Computed values

Compound; Space group; System; Method; Result
CsCdBr3; Imma, no. 74; gap: HSE06, wavelength: 589, thickness: 500; r2SCAN+rVV10 with independent particles and HSE06's gap; "spread of the absorption onset energy E_onset between polarisations 0.01 eV; α(589 nm) 0.02 per μm; photovoltaic efficiency limit for an absorber thickness of 500 nm 11.6 %; ion-clamped dielectric constant within the independent-particle approximation (IPA) 3.76"
K2SnGe2O7; C2/c; gap: HSE06, wavelength: 589, thickness: 500; r2SCAN with independent particles and HSE06's gap; "spread of the absorption onset energy E_onset between polarisations 0.53 eV; α(589 nm) 0.00 per μm; ion-clamped dielectric constant within the independent-particle approximation (IPA) 3.02; V-number 44.6"